{"formula": "Si(111) with an overlayer of SiO2", "case": "Si atom (bonded to 4 Si at 2.34 to 2.37 Å; 1.5 Å into the Si from the interface) in a stack", "xc": "PBEsol ΔSCF on HSE06 geometries", "remark": "atoms' shifts narrowly missed their lab check; one small model of the interface; the frozen core made Si's shifts 12% too large in test molecules", "Si 2p XPS peak shift towards higher binding energy from the average position inside the elemental silicon [eV]": -0.21, "initial-state Si 2p CLS (vs. Si interior average) [eV]": -0.31, "Si 2p binding-energy shift due to final-state effects (reference: average line inside the silicon) [eV]": 0.10}